{"compound": "bcc Fe", "space_group": "Im-3m", "system": "(001) surface, 14.2 Å film", "method": "PBE", "mean distance to the nearest neighbour [Å]": 2.446, "distance between the film's outermost nuclei [Å]": 12.79, "shortest distance between two atoms [Å]": 2.438}